1. Ba-Rh-Ga compound BaRh₆Ga₁₂ (No. 166): r2SCAN meta-GGA density of electronic states at ε_F 0.26 per eV per atom
2. Sc-Au compound Sc₂Au (No. 62): r2SCAN meta-GGA density of electronic states at ε_F 0.57 per eV per atom